Computed values

PET-OMat-S (machine-learned potential) run on Hf2W2N5 (C2/m), +3% biaxial strain in the (001) plane finished: ΔE vs. the undeformed cell = 27.51 meV atom⁻¹, average in-plane stress (tensile positive) = 12.38 GPa